Simulation summary

Pb2Ca2IBr7 (space group Cm); optB88-vdW; calculated E_g^dir 3.148 eV